Compound  Space group  Functional  Average volume per atom [Å^3/atom]
barium magnesium germanide BaMg$_4$Ge$_2$  P4$_2$/mnm  r2SCAN+rVV10  24.0